Computed values

DD-PBE0 on HSE06 geometries predicts that Be substituting for Si in quartz (SiO2) [P3_221, no. 154] (charge -1, spin 1/2, about C1 symmetry, nucleus: Si with 4 O at 1.61 to 1.62 Å, 4.25 Å from the atom with the most spin) has an integrated spin magnetization in the atom's Voronoi volume of 0.001 electrons. hybrid DFT (HSE06) gives P substituting for N in AlN (charge +1, spin 1/2, about C3v symmetry, nucleus: P with 4 Al at 2.22 to 2.42 Å, part of the defect and with the most spin) an integrated spin magnetization in the atom's Voronoi volume of 0.516 electrons, a net s-electron spin within the atom's projector augmented-wave sphere of 0.007 electrons, a spin-up minus spin-down p occupation in the atom's PAW sphere of 0.315 electrons and an atomic d spin population ρd (PAW sphere) of 0.002 electrons. r²SCAN on HSE06 geometries gives Y substituting for Ti in anatase TiO2 (charge +1, spin 1, about D2d symmetry, nucleus: Y with 6 O at 2.14 to 2.33 Å, part of the defect, 2.33 Å from the atom with the most spin) (remark: a lower, rearranged state exists) an integrated spin magnetization in the atom's Voronoi volume of -0.004 electrons. PBEsol on HSE06 geometries gives a Ge vacancy in Ge (at the measured lattice, charge -1, spin 1/2, about Cs symmetry, nucleus: Ge with 3 Ge at 2.49 Å, with the most spin) (remark: probably depends on the cell's size; sensitive to the k-mesh) an integrated spin magnetization in the atom's Voronoi volume of 0.171 electrons. hybrid DFT (HSE06) predicts that B on Si's site next to interstitial Cr in diamond cubic Si [Fd-3m] (charge 0, spin 5/2, about C3v symmetry, nucleus: Si with 4 Si at 2.36 to 2.41 Å and 1 Cr at 2.79 Å, 2.79 Å from the atom with the most spin, mean of 3 alike) has an integrated spin magnetization in the atom's Voronoi volume of 0.052 electrons, a spin-up minus spin-down p occupation in the atom's PAW sphere of 0.007 electrons and an atomic d spin population ρd (PAW sphere) of 0.004 electrons. r²SCAN on HSE06 geometries gives an oxygen–zirconium divacancy in monoclinic ZrO2 (charge -3, spin 1/2, on the O site with 3 Zr at a mean 2.09 Å, about C1 symmetry, nucleus: Zr with 6 O at 2.04 to 2.26 Å, with the most spin) an integrated spin magnetization in the atom's Voronoi volume of 0.391 electrons. PBEsol on HSE06 geometries gives Zr substituting for Hf in baddeleyite-type HfO2 (charge -1, spin 1/2, about C1 symmetry, nucleus: Zr with 7 O at 2.11 to 2.30 Å, part of the defect and with the most spin) an integrated spin magnetization in the atom's Voronoi volume of 0.316 electrons. r²SCAN on HSE06 geometries predicts that a Ge vacancy adjacent to a F interstitial defect in zinc-blende Si0.5Ge0.5 (an ordered alloy, charge -2, spin 1/2, about Cs symmetry, nucleus: Ge with 3 Si at 2.39 to 2.45 Å, with the most spin, mean of 2 alike) has an integrated spin magnetization in the atom's Voronoi volume of 0.205 electrons. hybrid DFT (HSE06) predicts that an As vacancy adjacent to a H interstitial defect in GaAs (charge +1, spin 1/2, about Cs symmetry, nucleus: Ga with 4 As at 2.45 to 2.46 Å, 4.08 Å from the atom with the most spin) (remark: this charge is never the stable one) has an integrated spin magnetization in the atom's Voronoi volume of 0.027 electrons, a net s-electron spin within the atom's projector augmented-wave sphere of 0.007 electrons, a spin-up minus spin-down p occupation in the atom's PAW sphere of 0.013 electrons and an atomic d spin population ρd (PAW sphere) of 0.003 electrons. r²SCAN on HSE06 geometries gives Cr substituting for In in bixbyite In2O3 [Ia-3, no. 206] (charge 0, spin 3/2, on the In site with 6 O at a mean 2.18 Å, about S6 symmetry, nucleus: In with 6 O at 2.13 to 2.24 Å, 3.81 Å from the atom with the most spin, mean of 6 alike) an integrated spin magnetization in the atom's Voronoi volume of 0.002 electrons. DD-PBE0 on HSE06 geometries predicts that P substituting for N in beta-Si3N4 (charge +1, spin 1/2, on the N site with 3 Si at a mean 1.73 Å, about C3h symmetry, nucleus: Si with 3 N at 1.70 to 1.71 Å and 1 P at 2.12 Å, 2.12 Å from the atom with the most spin, mean of 3 alike) (remark: this charge is never the stable one) has an integrated spin magnetization in the atom's Voronoi volume of 0.010 electrons. r²SCAN on HSE06 geometries gives a W interstitial defect in 4H-SiC (4H polytype, charge +3, spin 1/2, about Cs symmetry, nucleus: C with 4 Si at 1.89 to 2.04 Å and 1 W at 2.17 Å, 2.17 Å from the atom with the most spin, mean of 2 alike) an integrated spin magnetization in the atom's Voronoi volume of 0.058 electrons. r²SCAN on HSE06 geometries predicts that La substituting for Al in sapphire (Al2O3) (charge +1, spin 1/2, about C1 symmetry, nucleus: La with 10 O at 2.14 to 3.05 Å, part of the defect, 4.12 Å from the atom with the most spin) has an integrated spin magnetization in the atom's Voronoi volume of 0.036 electrons. DD-PBE0 on HSE06 geometries predicts that an O vacancy in sinoite (Si2N2O) (charge -1, spin 1/2, about C1 symmetry, nucleus: Si with 3 N at 1.79 to 1.83 Å and 1 Si at 2.38 Å, 2.38 Å from the atom with the most spin) has an integrated spin magnetization in the atom's Voronoi volume of 0.263 electrons. r²SCAN on HSE06 geometries predicts that interstitial P in zinc-blende GaP [F-43m] (charge 0, spin 1/2, about Cs symmetry, nucleus: P with 4 Ga at 2.32 to 2.36 Å, 3.79 Å from the atom with the most spin, mean of 2 alike) has an integrated spin magnetization in the atom's Voronoi volume of 0.017 electrons. PBEsol on HSE06 geometries predicts that an O vacancy in hexagonal La2O3 (charge -1, spin 1/2, on the O site with 6 La at a mean 2.73 Å, about C3v symmetry, nucleus: La with 7 O at 2.31 to 2.76 Å, 3.86 Å from the atom with the most spin, mean of 3 alike) (remark: this charge is never the stable one; the defect's images may have set the spin's place) has an integrated spin magnetization in the atom's Voronoi volume of 0.009 electrons.